HSE06 (partly with r2SCAN force constants) + T-matrix and Boltzmann transport predicts that arsenic on the aluminum site in zincblende AlP (neutral, defect concentration 1 × 10²⁰ cm⁻³) (remark: the same calculation in r2SCAN missed its lab check; from a small supercell, whose images affect the defect strongly) has a mean phonon-defect scattering rate from the mass change alone (1 THz) of 0.12 ns⁻¹, a mean phonon-defect scattering rate from the mass change alone (1.5 THz) of 0.79 ns⁻¹, a mean phonon-defect scattering rate from the mass change alone (2 THz) of 3.8 ns⁻¹, a mean phonon-defect scattering rate from the mass change alone (3 THz) of 84 ns⁻¹, a mean phonon-defect scattering rate from the mass change alone (4 THz) of 69 ns⁻¹ and a mean phonon-defect scattering rate from the mass change alone (6 THz) of 39 ns⁻¹.
HSE06 (partly with r2SCAN force constants) + T-matrix and Boltzmann transport predicts that tellurium at a substitutional site in cubic diamond (C) (q = -1, S = 1/2, Te relaxed off-site, no electron-phonon scattering, defect density 1e20 cm⁻³) (remark: the same calculation in r2SCAN missed its lab check on dopants that give free carriers; leaves out scattering by the defect's spin or reorientation; from a small supercell, whose images affect the defect strongly) has a mean phonon-defect scattering rate from the mass change alone (4 THz) of 7.1 ns⁻¹, a mean phonon-defect scattering rate from the mass change alone (6 THz) of 140 ns⁻¹, a mean phonon-defect scattering rate from the mass change alone (8 THz) of 890 ns⁻¹, a mean phonon-defect scattering rate from the mass change alone (12 THz) of 100 ns⁻¹, a mean phonon-defect scattering rate from the mass change alone (16 THz) of 60 ns⁻¹ and a mean phonon-defect scattering rate from the mass change alone (24 THz) of 75 ns⁻¹.
HSE06 (partly with r2SCAN force constants) + T-matrix and Boltzmann transport predicts that strontium on the aluminum site in corundum (Al2O3) (1E20 defects/cm3 of charge -1, Sr relaxes away from the ideal site, phonon scattering by carriers not included) (remark: the same calculation in r2SCAN missed its lab check on dopants that give free carriers) has a mean phonon-defect scattering rate from the mass change alone (2 THz) of 0.46 ns⁻¹, a mean phonon-defect scattering rate from the mass change alone (3 THz) of 3.4 ns⁻¹, a mean phonon-defect scattering rate from the mass change alone (4 THz) of 20 ns⁻¹, a mean phonon-defect scattering rate from the mass change alone (6 THz) of 200 ns⁻¹, a mean phonon-defect scattering rate from the mass change alone (8 THz) of 82 ns⁻¹ and a mean phonon-defect scattering rate from the mass change alone (12 THz) of 40 ns⁻¹.
PBEsol (partly with r2SCAN force constants) + T-matrix and Boltzmann transport predicts that platinum on the tin site in rutile SnO2 (neutral, defect concentration 1 × 10²⁰ cm⁻³) (remark: the same calculation in r2SCAN missed its lab check) has a mean phonon-defect scattering rate from the mass change alone (1.5 THz) of 0.55 ns⁻¹, a mean phonon-defect scattering rate from the mass change alone (2 THz) of 2.9 ns⁻¹, a mean phonon-defect scattering rate from the mass change alone (3 THz) of 29 ns⁻¹, a mean phonon-defect scattering rate from the mass change alone (4 THz) of 17 ns⁻¹, a mean phonon-defect scattering rate from the mass change alone (6 THz) of 10 ns⁻¹ and a mean phonon-defect scattering rate from the mass change alone (8 THz) of 18 ns⁻¹.
HSE06 (partly with r2SCAN force constants) + T-matrix and Boltzmann transport gives aluminum on the zirconium site in monoclinic ZrO2 (1E20 defects/cc, defect charge -1, free-carrier scattering off) (remark: the same calculation in r2SCAN missed its lab check on dopants that give free carriers; the host's anharmonic force constants fit less well than usual) a mean phonon-defect scattering rate from the mass change alone (1.5 THz) of 0.22 ns⁻¹, a mean phonon-defect scattering rate from the mass change alone (2 THz) of 0.67 ns⁻¹, a mean phonon-defect scattering rate from the mass change alone (3 THz) of 3.7 ns⁻¹, a mean phonon-defect scattering rate from the mass change alone (4 THz) of 12 ns⁻¹, a mean phonon-defect scattering rate from the mass change alone (6 THz) of 53 ns⁻¹ and a mean phonon-defect scattering rate from the mass change alone (8 THz) of 55 ns⁻¹.
HSE06 (partly with r2SCAN force constants) + T-matrix and Boltzmann transport predicts that sodium on the gallium site in wurtzite GaN (1E20 defects/cc, defect charge -2, free-carrier scattering off) (remark: the same calculation in r2SCAN missed its lab check on dopants that give free carriers) has a mean phonon-defect scattering rate from the mass change alone (1 THz) of 0.019 ns⁻¹, a mean phonon-defect scattering rate from the mass change alone (1.5 THz) of 0.093 ns⁻¹, a mean phonon-defect scattering rate from the mass change alone (2 THz) of 0.29 ns⁻¹, a mean phonon-defect scattering rate from the mass change alone (3 THz) of 1.4 ns⁻¹, a mean phonon-defect scattering rate from the mass change alone (4 THz) of 4.7 ns⁻¹ and a mean phonon-defect scattering rate from the mass change alone (6 THz) of 36 ns⁻¹.
PBEsol (partly with r2SCAN force constants) + T-matrix and Boltzmann transport predicts that zinc on the indium site in wurtzite InN (1E20 defects/cc, defect charge -1, free-carrier scattering off) (remark: the same calculation in r2SCAN missed its lab check on dopants that give free carriers; the host's gap nearly or wholly closes in this functional) has a mean phonon-defect scattering rate from the mass change alone (0.5 THz) of 0.0039 ns⁻¹, a mean phonon-defect scattering rate from the mass change alone (1 THz) of 0.062 ns⁻¹, a mean phonon-defect scattering rate from the mass change alone (1.5 THz) of 0.31 ns⁻¹, a mean phonon-defect scattering rate from the mass change alone (2 THz) of 1.1 ns⁻¹, a mean phonon-defect scattering rate from the mass change alone (3 THz) of 11 ns⁻¹ and a mean phonon-defect scattering rate from the mass change alone (4 THz) of 26 ns⁻¹.
PBEsol (partly with r2SCAN force constants) + T-matrix and Boltzmann transport predicts that silver on the silicon site in 3C-SiC (neutral charge state, spin moment 3 μB, defect density 1×10²⁰ cm⁻³) (remark: the same calculation in r2SCAN missed its lab check; leaves out scattering by the defect's spin or reorientation; from a small supercell, whose images affect the defect strongly) has a mean phonon-defect scattering rate from the mass change alone (2 THz) of 0.79 ns⁻¹, a mean phonon-defect scattering rate from the mass change alone (3 THz) of 6.3 ns⁻¹, a mean phonon-defect scattering rate from the mass change alone (4 THz) of 45 ns⁻¹, a mean phonon-defect scattering rate from the mass change alone (6 THz) of 270 ns⁻¹, a mean phonon-defect scattering rate from the mass change alone (8 THz) of 78 ns⁻¹ and a mean phonon-defect scattering rate from the mass change alone (12 THz) of 60 ns⁻¹.
HSE06 (partly with r2SCAN force constants) + T-matrix and Boltzmann transport gives phosphorus on the germanium site in rutile GeO2 (1E20 defects/cc, defect charge +1, free-carrier scattering off) (remark: the same calculation in r2SCAN missed its lab check on dopants that give free carriers) a mean phonon-defect scattering rate from the mass change alone (1.5 THz) of 0.049 ns⁻¹, a mean phonon-defect scattering rate from the mass change alone (2 THz) of 0.15 ns⁻¹, a mean phonon-defect scattering rate from the mass change alone (3 THz) of 0.81 ns⁻¹, a mean phonon-defect scattering rate from the mass change alone (4 THz) of 3.3 ns⁻¹, a mean phonon-defect scattering rate from the mass change alone (6 THz) of 27 ns⁻¹ and a mean phonon-defect scattering rate from the mass change alone (8 THz) of 50 ns⁻¹.
HSE06 (partly with r2SCAN force constants) + T-matrix and Boltzmann transport gives zinc on the aluminum site in AlSb in F-43m (1E20 defects/cc, defect charge -1, free-carrier scattering off) (remark: the same calculation in r2SCAN missed its lab check on dopants that give free carriers) a mean phonon-defect scattering rate from the mass change alone (0.5 THz) of 0.0064 ns⁻¹, a mean phonon-defect scattering rate from the mass change alone (1 THz) of 0.14 ns⁻¹, a mean phonon-defect scattering rate from the mass change alone (1.5 THz) of 1.8 ns⁻¹, a mean phonon-defect scattering rate from the mass change alone (2 THz) of 8.5 ns⁻¹ and a mean phonon-defect scattering rate from the mass change alone (3 THz) of 5.6 ns⁻¹.
PBEsol (partly with r2SCAN force constants) + T-matrix and Boltzmann transport predicts that zirconium on the indium site in ZnInGaO4 in R3m (ordered model, q = +1, n_def = 1×10²⁰ cm⁻³, without phonon-carrier scattering) (remark: the same calculation in r2SCAN missed its lab check on dopants that give free carriers; the change in the bonds probably reaches beyond the atoms calculated; the real, disordered material conducts heat much less well) has a mean phonon-defect scattering rate from the mass change alone (0.5 THz) of 0.00070 ns⁻¹, a mean phonon-defect scattering rate from the mass change alone (1 THz) of 0.011 ns⁻¹, a mean phonon-defect scattering rate from the mass change alone (1.5 THz) of 0.064 ns⁻¹, a mean phonon-defect scattering rate from the mass change alone (2 THz) of 0.18 ns⁻¹, a mean phonon-defect scattering rate from the mass change alone (3 THz) of 11 ns⁻¹ and a mean phonon-defect scattering rate from the mass change alone (4 THz) of 4.9 ns⁻¹.
r2SCAN + T-matrix and Boltzmann transport gives Al on In's site in bixbyite In2O3 in Ia-3 (S6-symmetric In site, neutral, 1e20 defects/cm³) (remark: this method missed its lab check) a mean phonon-defect scattering rate from the mass change alone (0.5 THz) of 0.0089 ns⁻¹, a mean phonon-defect scattering rate from the mass change alone (1 THz) of 0.13 ns⁻¹, a mean phonon-defect scattering rate from the mass change alone (1.5 THz) of 0.64 ns⁻¹, a mean phonon-defect scattering rate from the mass change alone (2 THz) of 2.0 ns⁻¹, a mean phonon-defect scattering rate from the mass change alone (3 THz) of 16 ns⁻¹ and a mean phonon-defect scattering rate from the mass change alone (4 THz) of 28 ns⁻¹.
r2SCAN + T-matrix and Boltzmann transport gives gadolinium at a substitutional site in Si-I (1E20 defects/cm3 of charge +1, Gd relaxes away from the ideal site, phonon scattering by carriers not included) (remark: this method missed its lab check on dopants that give free carriers) a mean phonon-defect scattering rate from the mass change alone (1 THz) of 0.71 ns⁻¹, a mean phonon-defect scattering rate from the mass change alone (1.5 THz) of 5.6 ns⁻¹, a mean phonon-defect scattering rate from the mass change alone (2 THz) of 42 ns⁻¹, a mean phonon-defect scattering rate from the mass change alone (3 THz) of 260 ns⁻¹, a mean phonon-defect scattering rate from the mass change alone (4 THz) of 82 ns⁻¹ and a mean phonon-defect scattering rate from the mass change alone (6 THz) of 69 ns⁻¹.
PBEsol (partly with r2SCAN force constants) + T-matrix and Boltzmann transport predicts that nickel on the gallium site in monoclinic Ga2O3 (octahedral Ga site, charge -1, 2 unpaired electrons, no free-carrier scattering, 1e20 defects/cm³) (remark: the same calculation in r2SCAN missed its lab check on dopants that give free carriers; leaves out scattering by the defect's spin or reorientation; the longest shear waves are probably too slow) has a mean phonon-defect scattering rate from the mass change alone (1 THz) of 0.0023 ns⁻¹.
HSE06 (partly with r2SCAN force constants) + T-matrix and Boltzmann transport gives boron on the magnesium site in rocksalt MgO (neutral, off-center B, 1 unpaired electron, defect concentration 1×10²⁰ cm⁻³) (remark: the same calculation in r2SCAN missed its lab check; leaves out scattering by the defect's spin or reorientation) a mean phonon-defect scattering rate from the mass change alone (2 THz) of 0.027 ns⁻¹, a mean phonon-defect scattering rate from the mass change alone (3 THz) of 0.14 ns⁻¹, a mean phonon-defect scattering rate from the mass change alone (4 THz) of 0.43 ns⁻¹, a mean phonon-defect scattering rate from the mass change alone (6 THz) of 2.2 ns⁻¹, a mean phonon-defect scattering rate from the mass change alone (8 THz) of 9.2 ns⁻¹ and a mean phonon-defect scattering rate from the mass change alone (12 THz) of 15 ns⁻¹.
r2SCAN + T-matrix and Boltzmann transport gives titanium on the zinc site in zincite (ZnO) (1E20 defects/cc, defect charge +2, free-carrier scattering off) (remark: this method missed its lab check on dopants that give free carriers; the longest shear waves are probably too slow) a mean phonon-defect scattering rate from the mass change alone (0.5 THz) of 0.00088 ns⁻¹ and a mean phonon-defect scattering rate from the mass change alone (1 THz) of 0.013 ns⁻¹.
HSE06 (partly with r2SCAN force constants) + T-matrix and Boltzmann transport gives tin on the hafnium site in monoclinic HfO2 in P2_1/c (1E20 defects/cc, defect charge -2, free-carrier scattering off) (remark: the same calculation in r2SCAN missed its lab check on dopants that give free carriers; the host's anharmonic force constants fit less well than usual) a mean phonon-defect scattering rate from the mass change alone (1.5 THz) of 0.13 ns⁻¹, a mean phonon-defect scattering rate from the mass change alone (2 THz) of 0.46 ns⁻¹, a mean phonon-defect scattering rate from the mass change alone (3 THz) of 3.5 ns⁻¹, a mean phonon-defect scattering rate from the mass change alone (4 THz) of 15 ns⁻¹, a mean phonon-defect scattering rate from the mass change alone (6 THz) of 23 ns⁻¹ and a mean phonon-defect scattering rate from the mass change alone (8 THz) of 33 ns⁻¹.
PBEsol (partly with r2SCAN force constants) + T-matrix and Boltzmann transport predicts that oxygen on the arsenic site in cubic BAs in F-43m (1E20 defects/cm3 of charge +1, O relaxes away from the ideal site, phonon scattering by carriers not included) (remark: the same calculation in r2SCAN missed its lab check on dopants that give free carriers; from a small supercell, whose images affect the defect strongly) has a mean phonon-defect scattering rate from the mass change alone (1.5 THz) of 0.14 ns⁻¹, a mean phonon-defect scattering rate from the mass change alone (2 THz) of 0.44 ns⁻¹, a mean phonon-defect scattering rate from the mass change alone (3 THz) of 2.2 ns⁻¹, a mean phonon-defect scattering rate from the mass change alone (4 THz) of 8.3 ns⁻¹, a mean phonon-defect scattering rate from the mass change alone (6 THz) of 47 ns⁻¹ and a mean phonon-defect scattering rate from the mass change alone (8 THz) of 52 ns⁻¹.
HSE06 (partly with r2SCAN force constants) + T-matrix and Boltzmann transport gives vanadium on the aluminum site in zincblende AlAs in F-43m (neutral charge state, spin moment 2 μB, defect density 1×10²⁰ cm⁻³) (remark: the same calculation in r2SCAN missed its lab check; leaves out scattering by the defect's spin or reorientation) a mean phonon-defect scattering rate from the mass change alone (0.5 THz) of 0.0016 ns⁻¹, a mean phonon-defect scattering rate from the mass change alone (1 THz) of 0.031 ns⁻¹, a mean phonon-defect scattering rate from the mass change alone (1.5 THz) of 0.21 ns⁻¹, a mean phonon-defect scattering rate from the mass change alone (2 THz) of 1.2 ns⁻¹, a mean phonon-defect scattering rate from the mass change alone (3 THz) of 9.2 ns⁻¹ and a mean phonon-defect scattering rate from the mass change alone (4 THz) of 5.8 ns⁻¹.
r2SCAN + T-matrix and Boltzmann transport predicts that copper at a substitutional site in α-Ge (1E20 defects/cc, defect charge -3, free-carrier scattering off) (remark: this method missed its lab check on dopants that give free carriers; sensitive to a small gap between the defect's levels) has a mean phonon-defect scattering rate from the mass change alone (0.5 THz) of 0.00017 ns⁻¹, a mean phonon-defect scattering rate from the mass change alone (1 THz) of 0.0030 ns⁻¹, a mean phonon-defect scattering rate from the mass change alone (1.5 THz) of 0.021 ns⁻¹, a mean phonon-defect scattering rate from the mass change alone (2 THz) of 0.16 ns⁻¹, a mean phonon-defect scattering rate from the mass change alone (3 THz) of 0.58 ns⁻¹ and a mean phonon-defect scattering rate from the mass change alone (4 THz) of 0.29 ns⁻¹.
r2SCAN + T-matrix and Boltzmann transport gives magnesium on the gallium site in zincblende GaSb in F-43m (1E20 defects/cc, defect charge -1, free-carrier scattering off) (remark: this method missed its lab check on dopants that give free carriers) a mean phonon-defect scattering rate from the mass change alone (0.5 THz) of 0.0078 ns⁻¹, a mean phonon-defect scattering rate from the mass change alone (1 THz) of 0.16 ns⁻¹, a mean phonon-defect scattering rate from the mass change alone (1.5 THz) of 2.1 ns⁻¹, a mean phonon-defect scattering rate from the mass change alone (2 THz) of 10 ns⁻¹ and a mean phonon-defect scattering rate from the mass change alone (3 THz) of 1.6 ns⁻¹.
PBEsol (partly with r2SCAN force constants) + T-matrix and Boltzmann transport gives germanium on the phosphorus site in zincblende BP (1E20 defects/cc, defect charge -1, free-carrier scattering off) (remark: the same calculation in r2SCAN missed its lab check on dopants that give free carriers) a mean phonon-defect scattering rate from the mass change alone (1.5 THz) of 0.075 ns⁻¹, a mean phonon-defect scattering rate from the mass change alone (2 THz) of 0.26 ns⁻¹, a mean phonon-defect scattering rate from the mass change alone (3 THz) of 1.8 ns⁻¹, a mean phonon-defect scattering rate from the mass change alone (4 THz) of 9.3 ns⁻¹, a mean phonon-defect scattering rate from the mass change alone (6 THz) of 150 ns⁻¹ and a mean phonon-defect scattering rate from the mass change alone (8 THz) of 72 ns⁻¹.
PBEsol (partly with r2SCAN force constants) + T-matrix and Boltzmann transport gives arsenic on the aluminum site in wurtzite AlN (neutral, defect concentration 1 × 10²⁰ cm⁻³) (remark: the same calculation in r2SCAN missed its lab check) a mean phonon-defect scattering rate from the mass change alone (2 THz) of 0.51 ns⁻¹, a mean phonon-defect scattering rate from the mass change alone (3 THz) of 3.6 ns⁻¹, a mean phonon-defect scattering rate from the mass change alone (4 THz) of 20 ns⁻¹, a mean phonon-defect scattering rate from the mass change alone (6 THz) of 150 ns⁻¹, a mean phonon-defect scattering rate from the mass change alone (8 THz) of 60 ns⁻¹ and a mean phonon-defect scattering rate from the mass change alone (12 THz) of 51 ns⁻¹.
HSE06 (partly with r2SCAN force constants) + T-matrix and Boltzmann transport gives silicon on the boron site in c-BN (1E20 defects/cc, defect charge +1, free-carrier scattering off) (remark: the same calculation in r2SCAN missed its lab check on dopants that give free carriers) a mean phonon-defect scattering rate from the mass change alone (3 THz) of 0.043 ns⁻¹, a mean phonon-defect scattering rate from the mass change alone (4 THz) of 0.15 ns⁻¹, a mean phonon-defect scattering rate from the mass change alone (6 THz) of 0.93 ns⁻¹, a mean phonon-defect scattering rate from the mass change alone (8 THz) of 4.2 ns⁻¹, a mean phonon-defect scattering rate from the mass change alone (12 THz) of 64 ns⁻¹ and a mean phonon-defect scattering rate from the mass change alone (16 THz) of 82 ns⁻¹.